DFT results

crystal	space group	method	result
Mn2CrAl	P4/mmm	r²SCAN	nearest neighbours (Mn–Cr) 2.63 Å; nearest neighbours (Mn–Al) 2.67 Å
KCe2CuSe4	Cmcm	r2SCAN+rVV10	nearest neighbours (Cu–Se) 2.45 Å; nearest neighbours (Ce–Se) 2.90 Å; nearest neighbours (K–Se) 3.29 Å
NiCr(PO4)2	P1	r2SCAN+U	nearest neighbours (P–O) 1.48 Å; nearest neighbours (Cr–O) 1.84 Å; nearest neighbours (Ni–O) 1.92 Å
TlCdSnCl5	C2/c	r2SCAN+rVV10	nearest neighbours (Cd–Cl) 2.47 Å; nearest neighbours (Sn–Cl) 2.74 Å; nearest neighbours (Tl–Cl) 3.05 Å
Y12Cu5Bi	Immm	r²SCAN	nearest neighbours (Cu–Cu) 2.45 Å; nearest neighbours (Y–Cu) 2.74 Å; nearest neighbours (Y–Bi) 3.46 Å
Ca3Ir4Sn4	I-43m	r²SCAN	nearest neighbours (Ir–Sn) 2.52 Å; nearest neighbours (Ca–Sn) 3.29 Å
Sc6MnCu5	Immm	r²SCAN	nearest neighbours (Sc–Cu) 2.72 Å; nearest neighbours (Sc–Mn) 2.86 Å
LaBTeO5	Pbca	r²SCAN	nearest neighbours (B–O) 1.36 Å; nearest neighbours (Te–O) 1.87 Å; nearest neighbours (La–O) 2.46 Å